First-principles data

Cu₃TaTe₂Se₂ in F4̄3m, temperature: 900, bands: hse06, carriers: electrons, doping: 19; r2SCAN's bands fitted to HSE06's (with spin-orbit coupling); E_g of the adopted band structure in HSE06 with spin-orbit interaction: 1.99 eV
bismuth telluride in P3̄m1, temperature: 600, bands: hse06, carriers: holes, doping: 19; r2SCAN's bands fitted to HSE06's (with spin-orbit coupling); E_g of the adopted band structure in HSE06 with spin-orbit interaction: 0.12 eV
CO2 in P42/mnm, temperature: 300, bands: hse06, carriers: electrons, doping: 19; r2SCAN's bands fitted to HSE06's (with spin-orbit coupling); E_g of the adopted band structure in HSE06 with spin-orbit interaction: 8.40 eV
ordered SnTe₀.₅Se₀.₅ in P2₁/m, temperature: 900, bands: hse06, carriers: electrons, doping: 19; r2SCAN's bands fitted to HSE06's (with spin-orbit coupling); E_g of the adopted band structure in HSE06 with spin-orbit interaction: 0.89 eV
CsPbAs in P6₃mc; r2SCAN's bands fitted to HSE06's (with spin-orbit coupling); E_g of the adopted band structure in HSE06 with spin-orbit interaction: 0.45 eV
Ag₂PtO₃ in Cm, temperature: 900, bands: hse06, carriers: electrons, doping: 19; r2SCAN's bands fitted to HSE06's (with spin-orbit coupling); E_g of the adopted band structure in HSE06 with spin-orbit interaction: 1.88 eV
Sn₃TeSe₂ in Pnma, temperature: 600, bands: hse06, carriers: electrons, doping: 19; r2SCAN's bands fitted to HSE06's (with spin-orbit coupling); E_g of the adopted band structure in HSE06 with spin-orbit interaction: 0.77 eV
KAlSnSb₂ in P3m1, temperature: 300, bands: hse06, carriers: electrons, doping: 19; r2SCAN's bands fitted to HSE06's (with spin-orbit coupling); E_g of the adopted band structure in HSE06 with spin-orbit interaction: 0.90 eV
Cu₂AuTaTe₄ in P4̄2m, temperature: 600, bands: hse06, carriers: electrons, doping: 19; r2SCAN's bands fitted to HSE06's (with spin-orbit coupling); E_g of the adopted band structure in HSE06 with spin-orbit interaction: 1.35 eV
gallium(III) telluride in I4̄2d, temperature: 600, bands: hse06, carriers: holes, doping: 19; r2SCAN's bands fitted to HSE06's (with spin-orbit coupling); E_g of the adopted band structure in HSE06 with spin-orbit interaction: 0.98 eV
CuGaSnTe₄ in I4̄, temperature: 600, bands: hse06, carriers: electrons, doping: 19; r2SCAN's bands fitted to HSE06's (with spin-orbit coupling); E_g of the adopted band structure in HSE06 with spin-orbit interaction: 0.74 eV
AgInTeSe in I212121, temperature: 900, bands: hse06, carriers: holes, doping: 19; r2SCAN's bands fitted to HSE06's (with spin-orbit coupling); E_g of the adopted band structure in HSE06 with spin-orbit interaction: 0.78 eV
AuInSiTe4 in C2; r2SCAN's bands fitted to HSE06's (with spin-orbit coupling); E_g of the adopted band structure in HSE06 with spin-orbit interaction: 1.13 eV
half-Heusler ZrIrAs, temperature: 300, bands: hse06, carriers: holes, doping: 19; r2SCAN's bands fitted to HSE06's (with spin-orbit coupling); E_g of the adopted band structure in HSE06 with spin-orbit interaction: 0.88 eV
BaAu₂S₂ in I4₁/amd, temperature: 600, bands: hse06, carriers: holes, doping: 19; r2SCAN's bands fitted to HSE06's (with spin-orbit coupling); E_g of the adopted band structure in HSE06 with spin-orbit interaction: 2.35 eV
Ag₂AlBO₄ in I4̄; r2SCAN's bands fitted to HSE06's (with spin-orbit coupling); E_g of the adopted band structure in HSE06 with spin-orbit interaction: 2.44 eV
Tl4Si2Te5Se in P21, temperature: 600, bands: hse06, carriers: electrons, doping: 19; r2SCAN's bands fitted to HSE06's (with spin-orbit coupling); E_g of the adopted band structure in HSE06 with spin-orbit interaction: 0.83 eV
Sn₂GeTe₃ in P3m1, temperature: 600, bands: hse06, carriers: electrons, doping: 19; r2SCAN's bands fitted to HSE06's (with spin-orbit coupling); E_g of the adopted band structure in HSE06 with spin-orbit interaction: 0.40 eV
BiSbTe3 in C2/m, temperature: 600, bands: hse06, carriers: electrons, doping: 19; r2SCAN's bands fitted to HSE06's (with spin-orbit coupling); E_g of the adopted band structure in HSE06 with spin-orbit interaction: 0.26 eV
Nb3Sb2Te5 in I-43m, temperature: 600, bands: hse06, carriers: holes, doping: 19; r2SCAN's bands fitted to HSE06's (with spin-orbit coupling); E_g of the adopted band structure in HSE06 with spin-orbit interaction: 1.18 eV
Ag₃CuSi₂Te₆ in P1̄; r2SCAN's bands fitted to HSE06's (with spin-orbit coupling); E_g of the adopted band structure in HSE06 with spin-orbit interaction: 1.15 eV
ordered HgAs₀.₇₅P₁.₂₅ in P1; r2SCAN's bands fitted to HSE06's (with spin-orbit coupling); E_g of the adopted band structure in HSE06 with spin-orbit interaction: 1.02 eV
CaSnN₂ in Fd3̄m, temperature: 600, bands: hse06, carriers: holes, doping: 19; r2SCAN's bands fitted to HSE06's (with spin-orbit coupling); E_g of the adopted band structure in HSE06 with spin-orbit interaction: 2.75 eV
Tl₂ZnSiTe₄ in I4̄2m, temperature: 900, bands: hse06, carriers: holes, doping: 19; r2SCAN's bands fitted to HSE06's (with spin-orbit coupling); E_g of the adopted band structure in HSE06 with spin-orbit interaction: 0.74 eV
BaSnGeSbAs in P42, temperature: 300, bands: hse06, carriers: electrons, doping: 19; r2SCAN's bands fitted to HSE06's (with spin-orbit coupling); E_g of the adopted band structure in HSE06 with spin-orbit interaction: 0.44 eV
ordered Mg₀.₃₇₅Cd₀.₆₂₅Se₂ in R3̄, temperature: 600, bands: hse06, carriers: holes, doping: 19; r2SCAN's bands fitted to HSE06's (with spin-orbit coupling); E_g of the adopted band structure in HSE06 with spin-orbit interaction: 1.83 eV
In₂Te₄S in P1̄, temperature: 300, bands: hse06, carriers: electrons, doping: 19; r2SCAN's bands fitted to HSE06's (with spin-orbit coupling); E_g of the adopted band structure in HSE06 with spin-orbit interaction: 1.18 eV
ruthenium tetraphosphide in P2₁/c, temperature: 600, bands: hse06, carriers: holes, doping: 19; r2SCAN's bands fitted to HSE06's (with spin-orbit coupling); E_g of the adopted band structure in HSE06 with spin-orbit interaction: 1.83 eV
indium monosulfide in Pnnm, temperature: 600, bands: hse06, carriers: holes, doping: 19; r2SCAN's bands fitted to HSE06's (with spin-orbit coupling); E_g of the adopted band structure in HSE06 with spin-orbit interaction: 2.20 eV
delafossite copper indium oxide; r2SCAN's bands fitted to HSE06's (with spin-orbit coupling); E_g of the adopted band structure in HSE06 with spin-orbit interaction: 1.68 eV
ordered Sn₀.₅Ge₀.₅Se₀.₅S₀.₅ in R3m; r2SCAN's bands fitted to HSE06's (with spin-orbit coupling); E_g of the adopted band structure in HSE06 with spin-orbit interaction: 0.36 eV
Bi₃ScS₆ in R3̄; r2SCAN's bands fitted to HSE06's (with spin-orbit coupling); E_g of the adopted band structure in HSE06 with spin-orbit interaction: 1.78 eV